InGaZnO4 with an amorphous structure, O atom (bonded to 1 Ga and 2 Zn; to 1 In, 1 Ga and 2 Zn without the defect; 3.53 Å from the defect) at interstitial H (charge -1; as H on metal; nearest metals In at 1.8 Å, In at 2.0 Å, Ga at 2.7 Å, Zn at 2.7 Å and Zn at 3.0 Å); DFT (r2SCAN) (remark: such values missed their lab check; a learned potential made the glass; usually not the lowest form at this charge; includes a lasting rearrangement of the glass; the sign means little, as η is near 1); quadrupole coupling C_Q of ¹⁷O: 3.47 MHz; field-gradient asymmetry η: 0.99
amorphous Ga-Zn oxide (Ga:Zn = 1:5), O atom (bonded to 1 Ga and 2 Zn at 1.87 to 1.96 Å), defect-free, quenched sample 1; DFT (r2SCAN) (remark: such values missed their lab check; a learned potential made the glass); quadrupole coupling C_Q of ¹⁷O: 3.32 MHz; field-gradient asymmetry η: 0.22
amorphous oxide with a metal composition of In:Ga:Zn = 1:3:6, O atom (bonded to 2 Ga and 1 Zn; 3.86 Å from the defect) at an O vacancy holding one H (charge -1; as H on metal; the missing O was bonded to 2 Ga and 1 Zn; nearest metals Ga at 1.8 Å, Zn at 2.0 Å, Ga at 2.4 Å, Zn at 2.5 Å and Zn at 3.1 Å); DFT (r2SCAN) (remark: such values missed their lab check; a learned potential made the glass; it may ionize in a larger cell; metals trap two of the electrons, and in HSE06 such forms are almost never as stable as charge +1); quadrupole coupling C_Q of ¹⁷O: 5.56 MHz; field-gradient asymmetry η: 0.59
amorphous oxide with a metal composition of In:Ga:Zn = 1:1:2, O atom (bonded to 1 In and 3 Zn; 2.99 Å from the defect) at an O vacancy (charge +2; the missing O was bonded to 1 In and 3 Zn; nearest metals Zn at 2.0 Å, Zn at 2.0 Å, Zn at 2.3 Å, In at 2.4 Å and In at 3.3 Å); LAK on r2SCAN geometries (remark: such values missed their lab check; a learned potential made the glass; includes a lasting rearrangement of the glass; the sign means little, as η is near 1); quadrupole coupling C_Q of ¹⁷O: -2.28 MHz
amorphous In-Ga-O with In:Ga = 2:1, O atom (bonded to 1 In and 2 Ga; 3.97 Å from the defect) at interstitial H (charge -1; as H on metal; nearest metals In at 1.9 Å, In at 1.9 Å, Ga at 2.5 Å, Ga at 2.6 Å and In at 3.2 Å); LAK on r2SCAN geometries (remark: such values missed their lab check; a learned potential made the glass; usually not the lowest form at this charge; includes a lasting rearrangement of the glass); quadrupole coupling C_Q of ¹⁷O: 5.61 MHz
amorphous In-Ga-O with In:Ga = 1:1, O atom (bonded to 1 In and 2 Ga; 3.10 Å from the defect) at an O vacancy holding one H (charge -1; as H on metal; the missing O was bonded to 3 In and 1 Ga; nearest metals In at 2.0 Å, Ga at 2.1 Å, In at 2.2 Å, In at 2.4 Å and Ga at 3.2 Å); HSE06 on r2SCAN geometries (remark: such values missed their lab check; a learned potential made the glass; it may ionize in a larger cell; metals trap two of the electrons, and in HSE06 such forms are almost never as stable as charge +1); quadrupole coupling C_Q of ¹⁷O: 5.95 MHz
amorphous In-Zn-O with In:Zn = 5:1, O atom (bonded to 3 In; 3.63 Å from the defect) at an O vacancy (charge +2; the missing O was bonded to 3 In and 1 Zn; nearest metals Zn at 2.5 Å, In at 2.6 Å, In at 2.7 Å, In at 2.7 Å and In at 3.0 Å); LAK on r2SCAN geometries (remark: such values missed their lab check; a learned potential made the glass); quadrupole coupling C_Q of ¹⁷O: 5.01 MHz
amorphous oxide with a metal composition of In:Ga:Zn = 3:1:1, O atom (bonded to 1 In, 1 Ga and 2 Zn; to 2 In, 1 Ga and 1 Zn without the defect; 2.19 Å from the defect) at an O vacancy (charge 0; the missing O was bonded to 2 In and 1 Zn; nearest metals In at 1.7 Å, Zn at 1.8 Å, In at 1.9 Å, In at 3.3 Å and Zn at 3.3 Å); DFT (r2SCAN) (remark: such values missed their lab check; a learned potential made the glass; it may ionize in a larger cell; includes a lasting rearrangement of the glass); quadrupole coupling C_Q of ¹⁷O: 2.21 MHz; field-gradient asymmetry η: 0.69
amorphous In-Ga-Zn oxide (In:Ga:Zn = 1:3:2), O atom (bonded to 3 Ga at 1.85 to 1.93 Å), defect-free, quenched sample 2; DFT (r2SCAN) (remark: such values missed their lab check; a learned potential made the glass); quadrupole coupling C_Q of ¹⁷O: 6.19 MHz; field-gradient asymmetry η: 0.17
amorphous oxide with a metal composition of In:Ga:Zn = 2:1:1, O atom (bonded to 2 In and 1 Ga at 1.83 to 2.16 Å) (the lower in coupling of 2 such), no defects, quench #5; LAK on r2SCAN geometries (remark: such values missed their lab check; a learned potential made the glass); quadrupole coupling C_Q of ¹⁷O: 4.66 MHz
amorphous Ga2O3, O atom (bonded to 3 Ga; 3.43 Å from the defect) at an O vacancy (charge +2; the missing O was bonded to 2 Ga; nearest metals Ga at 2.4 Å, Ga at 2.7 Å, Ga at 3.0 Å, Ga at 3.3 Å and Ga at 3.5 Å); LAK on r2SCAN geometries (remark: such values missed their lab check; a learned potential made the glass); quadrupole coupling C_Q of ¹⁷O: 5.75 MHz
amorphous oxide with a metal composition of In:Ga:Zn = 4:1:1, O atom (neighbours Zn at 1.98 Å (which has 5 O), In at 2.13 Å (4 O), In at 2.16 Å (6 O), In at 2.22 Å (6 O); 2.96 Å from the defect) at an O vacancy (charge 0; the missing O was bonded to 2 In, 1 Ga and 1 Zn; nearest metals Ga at 1.3 Å, In at 2.0 Å, In at 2.4 Å, Zn at 2.5 Å and In at 3.5 Å); HSE06 on r2SCAN geometries (remark: such values missed their lab check; a learned potential made the glass); quadrupole coupling C_Q of ¹⁷O: -1.89 MHz; field-gradient asymmetry η: 0.41
amorphous In-Zn-O with In:Zn = 1:3, O atom (neighbours Zn at 1.92 Å (which has 3 O), Zn at 1.98 Å (4 O), In at 2.15 Å (6 O); 2.23 Å from the defect) at an O vacancy holding one H (charge -1; as H on metal; the missing O was bonded to 1 In and 3 Zn; nearest metals Zn at 1.5 Å, Zn at 1.7 Å, Zn at 1.8 Å, Zn at 2.6 Å and Zn at 2.9 Å); HSE06 on r2SCAN geometries (remark: such values missed their lab check; a learned potential made the glass; metals trap two of the electrons, and in HSE06 such forms are almost never as stable as charge +1); quadrupole coupling C_Q of ¹⁷O: 4.71 MHz; field-gradient asymmetry η: 0.78
amorphous Ga-Zn-O with Ga:Zn = 2:1, O atom (bonded to 2 Ga and 2 Zn at 1.89 to 2.20 Å), no defects, quench #2; DFT (r2SCAN) (remark: such values missed their lab check; a learned potential made the glass); quadrupole coupling C_Q of ¹⁷O: 2.90 MHz; field-gradient asymmetry η: 0.36
amorphous oxide with a metal composition of In:Ga:Zn = 3:1:2, O atom (bonded to 1 In, 2 Ga and 1 Zn; 3.18 Å from the defect) at an O vacancy holding one H (charge +1; as H on metal; the missing O was bonded to 2 In, 1 Ga and 1 Zn; nearest metals Zn at 1.8 Å, In at 2.0 Å, In at 2.1 Å, Ga at 2.8 Å and Ga at 3.5 Å); DFT (r2SCAN) (remark: such values missed their lab check; a learned potential made the glass; the sign means little, as η is near 1); quadrupole coupling C_Q of ¹⁷O: 3.79 MHz; field-gradient asymmetry η: 0.96
amorphous oxide with a metal composition of In:Ga:Zn = 2:2:1, O atom (bonded to 1 In, 1 Ga and 1 Zn; 3.89 Å from the defect) at interstitial H (charge +1; as a hydroxyl; nearest metals Zn at 2.3 Å, Zn at 2.5 Å, In at 2.7 Å, Ga at 2.9 Å and Ga at 3.0 Å); HSE06 on r2SCAN geometries (remark: such values missed their lab check; a learned potential made the glass; includes a lasting rearrangement of the glass); quadrupole coupling C_Q of ¹⁷O: 4.00 MHz
amorphous In-Zn-O with In:Zn = 1:2, O atom (bonded to 3 In and 1 Zn at 1.99 to 2.27 Å), no defects, quench #2; r2SCAN with semicore states (remark: such values missed their lab check; a learned potential made the glass; the sign means little, as η is near 1); quadrupole coupling C_Q of ¹⁷O: -1.69 MHz
amorphous In-Ga-O with In:Ga = 1:5, O atom (bonded to 1 In and 2 Ga; 2.70 Å from the defect) at interstitial H (charge -1; as a hydroxyl; nearest metals Ga at 2.5 Å, In at 2.6 Å, Ga at 2.7 Å, Ga at 3.0 Å and Ga at 3.1 Å); HSE06 on r2SCAN geometries (remark: such values missed their lab check; a learned potential made the glass; metals trap two of the electrons, and in HSE06 such forms are almost never as stable as charge +1); quadrupole coupling C_Q of ¹⁷O: 4.83 MHz
amorphous Ga-Zn oxide (Ga:Zn = 5:1), O atom (bonded to 3 Ga; 2.51 Å from the defect) at interstitial H (charge -1; as a hydroxyl; nearest metals Zn at 2.4 Å, Ga at 2.4 Å, Ga at 2.9 Å, Ga at 3.1 Å and Ga at 3.6 Å); HSE06 on r2SCAN geometries (remark: such values missed their lab check; a learned potential made the glass; metals trap two of the electrons, and in HSE06 such forms are almost never as stable as charge +1; includes a lasting rearrangement of the glass); quadrupole coupling C_Q of ¹⁷O: 5.59 MHz
amorphous In-Zn-O with In:Zn = 1:1, O atom (bonded to 2 In and 2 Zn; 2.85 Å from the defect) at interstitial H (charge +1; as a hydroxyl; nearest metals Zn at 2.2 Å, Zn at 2.3 Å, In at 2.4 Å, Zn at 2.8 Å and In at 2.9 Å); LAK on r2SCAN geometries (remark: such values missed their lab check; a learned potential made the glass; the sign means little, as η is near 1); quadrupole coupling C_Q of ¹⁷O: 1.10 MHz
amorphous oxide with a metal composition of In:Ga:Zn = 1:2:1, O atom (bonded to 1 In, 1 Ga and 2 Zn; 3.75 Å from the defect) at interstitial H (charge +1; as a hydroxyl; nearest metals Zn at 2.4 Å, Zn at 2.5 Å, Zn at 2.7 Å, Ga at 3.1 Å and Ga at 3.1 Å); DFT (r2SCAN) (remark: such values missed their lab check; a learned potential made the glass); quadrupole coupling C_Q of ¹⁷O: -2.01 MHz; field-gradient asymmetry η: 0.75
amorphous In-Ga oxide (In:Ga = 1:2), O atom (bonded to 2 In and 2 Ga at 1.89 to 2.24 Å), defect-free, quenched sample 1; HSE06 on r2SCAN geometries (remark: such values missed their lab check; a learned potential made the glass); quadrupole coupling C_Q of ¹⁷O: 3.18 MHz
amorphous In-Ga-O with In:Ga = 3:1, O atom (bonded to 3 In; 3.70 Å from the defect) at an O vacancy (charge +2; the missing O was bonded to 3 In and 1 Ga; nearest metals In at 2.4 Å, In at 2.4 Å, In at 2.7 Å, Ga at 3.0 Å and Ga at 3.5 Å); HSE06 on r2SCAN geometries (remark: such values missed their lab check; a learned potential made the glass; includes a lasting rearrangement of the glass); quadrupole coupling C_Q of ¹⁷O: 4.47 MHz
amorphous oxide with a metal composition of In:Ga:Zn = 4:2:3, O atom (bonded to 1 In and 2 Zn at 1.90 to 1.98 Å), no defects, quench #2; DFT (r2SCAN) (remark: such values missed their lab check; a learned potential made the glass); quadrupole coupling C_Q of ¹⁷O: 4.95 MHz; field-gradient asymmetry η: 0.42